Calculated properties

r2SCAN+D3(BJ)-ATM run on C₄Hf₆N₃Nb in Cm, neutral hafnium-site vacancy (site 5 of 6), 42 atoms per supercell, pure elements as reference (remark: doubtful: the cells may differ in a second way, such as a distortion that only some of them made, so their differences needn't come from the stated change) finished: defect formation energy = 5.6 eV
r²SCAN run on LaPt₄Zn₆ in P-6m2, neutral platinum-site vacancy (10-fold site), 33 atoms per supercell, pure elements as reference finished: defect formation energy = 2.1 eV
MS-B86bl run on Ag₃Pd₄Te in I4/mmm, neutral silver-site vacancy (14-fold site), 32 atoms per supercell, pure elements as reference (remark: doubtful: it includes the strain energy of another functional's geometry) finished: defect formation energy = 1.2 eV
GGA-PBEsol run on Ga₂Nb₅Sb in I4/mcm, neutral antimony-site vacancy, 32 atoms per supercell, pure elements as reference finished: defect formation energy = 5.0 eV
r²SCAN run on Ge₄La₂Pd₃Ru in P-4m2, neutral germanium-site vacancy (site 1 of 3), 30 atoms per supercell, pure elements as reference finished: defect formation energy = 1.1 eV
SevenNet-l3i5 (machine-learned potential) run on Ba₂Ga₄PdZn₃ in P-4m2, neutral barium-site vacancy, 30 atoms per supercell, pure elements as reference finished: defect formation energy = 2.5 eV
r2SCAN+rVV10 run on BiCsNa₂ in R-3m, neutral antisite bismuth on the sodium sublattice, 32 atoms per supercell, pure elements as reference (remark: doubtful: it includes the strain energy of another functional's geometry) finished: defect formation energy = 0.9 eV
r2SCAN+D3(BJ)-ATM run on CuPt in I4₁/amd, neutral platinum-site vacancy, Pt-rich environment, 32 atoms per supercell finished: defect formation energy = 1.2 eV
HSE06 run on Ba3CaIr2O9 in P-3m1, neutral O vacancy (next to 1 Ir), 30-atom cell, from the pure elements (remark: doubtful: it includes the strain energy of another functional's geometry) finished: defect formation energy = 2.7 eV
PET-OMAD-S (machine-learned potential) run on Ga₃In₄SeTe₆ in P-1, neutral antisite selenium on the indium sublattice (next to 1 Se and 5 Te), 28 atoms per supercell, pure elements as reference finished: defect formation energy = 0.8 eV
HSE06 run on B₂Ir₅Mg₂Zn in P4/mbm, neutral antisite boron on the magnesium sublattice, 40 atoms per supercell, pure elements as reference (remark: doubtful: it includes the strain energy of another functional's geometry) finished: defect formation energy = 3.3 eV
GGA-PBEsol run on Al₂B₃GaN₆ in Pm, neutral antisite gallium on the aluminum sublattice (site 2 of 2), 24 atoms per supercell, pure elements as reference finished: defect formation energy = 1.8 eV
GGA-PBEsol run on CrH₆Rb₃ in Fm-3m, neutral rubidium-site vacancy (6-fold site), 40 atoms per supercell, pure elements as reference finished: defect formation energy = 2.0 eV
r2SCAN-L run on NiV₈ in I4/mmm, neutral interstitial oxygen, V-rich environment, 27 atoms per supercell (remark: doubtful: it includes the strain energy of another functional's geometry) finished: defect formation energy = -3.5 eV
GGA-PBEsol run on CCrFe₂Ga in P4/mmm, neutral antisite gallium on the iron sublattice, 30 atoms per supercell, pure elements as reference finished: defect formation energy = 1.7 eV
optB88-vdW run on Pd₅SiSn in P4/mmm, neutral silicon-site vacancy, 28 atoms per supercell, pure elements as reference (remark: doubtful: it includes the strain energy of another functional's geometry) finished: defect formation energy = 3.1 eV